We ran revPBE on Mn₃FeSi₄ (R3) (+4.5% [0001]/[11-20] shear strain) and found that its N(E) within ~0.2 eV of EF is 1.099 states/eV per atom, its ΔE vs. the undeformed cell is 8.832 meV atom⁻¹ and its τ is 5.518 GPa.

When TaWNb (Amm2) (same cell size and shape as TaWMo) is calculated with PBEsol, the N(E) within ~0.2 eV of EF is 0.886 states/eV per atom.